Y$_{4}$ScPt$_{3}$ (I4/mcm, tetragonal) / DFT (r2SCAN) / shear modulus: 14 GPa / Young's modulus: 40 GPa
NbN (P$\bar{6}$2m, hexagonal) / DFT (r2SCAN) / density: 7.75 g/cm³ / cohesive energy: 6.95 eV/atom / states at Fermi level: 0.117 per eV per atom; vs measured: NbN (hexagonal): density = 8.43 g/cm³; NbN (phase not stated): cohesive energy = 7.51 eV per atom
Nd$_{15}$Al$_{16}$O$_{48}$ (R32, rhombohedral) / DFT (r2SCAN) / energy of formation: -3.5 eV/atom
LiZnAlS$_{3}$ (P2$_{1}$, monoclinic) / DFT (r2SCAN) / density-of-states mass of the electrons: 0.31 mₑ / density-of-states mass of the holes: 2.07 mₑ / electrons' least distance to the next band, among the states near their edge: 0.42 eV / electron mass in the lightest direction: 0.27 mₑ / electron mass in the heaviest direction: 0.38 mₑ / distance from the electrons' edge to the other spin's: 0.00 eV
CsGaSe2 (C2/c), carriers: holes / full matrix elements in PBEsol, on HSE06's bands / hole mobility from full matrix elements: 1 cm²/(V s)
(100)-oriented orthorhombic CaVO$_{3}$ surface / DFT (r2SCAN) / surface energy: 1.1 J/m2
SrGeF6 (R-3) / DFT (r2SCAN) / calculated band gap: 7.2 eV
(10$\bar{1}$5)-oriented Al$_{3}$SbTe$_{2}$ surface (P3m1, trigonal) / r2SCAN+rVV10 (remark: perhaps lowered by a distortion) / surface energy: 0.6 J/m2
Sc2Ru4SnTe (P4/mmm) / DFT (r2SCAN) / density: 9.59 g/cm³ / energy above competing phases: 67 meV/atom / cohesive energy: 5.40 eV/atom / states at Fermi level: 0.05 per eV per atom
Be$_{3}$Zn$_{5}$As$_{4}$I$_{4}$ (P1, triclinic) / r2SCAN+rVV10 / bulk modulus: 35 GPa
CsTa3O6 (R-3) / r2SCAN+rVV10 / density: 7.59 g/cm³ / energy above competing phases: 147 meV/atom / cohesive energy: 6.96 eV/atom
Mg2GaF7 (P42/mnm) / DFT (r2SCAN) / volume: 11 Å³/atom
MgSeO$_{4}$·2H$_{2}$O (R3, rhombohedral) / DFT (r2SCAN) / bulk modulus: 38 GPa
MgTi$_{2}$O$_{4}$ (I4$_{1}$/a, tetragonal) / r2SCAN+U / shear modulus: 66 GPa / Young's modulus: 174 GPa
Bi$_{2}$Ru$_{2}$O$_{7}$ (Fd$\bar{3}$m, cubic) / DFT (r2SCAN) / density: 8.82 g/cm³ / energy above competing phases: 8 meV/atom / cohesive energy: 4.59 eV/atom / states at Fermi level: 0.24 per eV per atom
W$_{5}$Re$_{2}$O$_{22}$ (Cmc2$_{1}$, orthorhombic) / r2SCAN+U+rVV10 / density: 6.96 g/cm³ / energy above competing phases: 35 meV/atom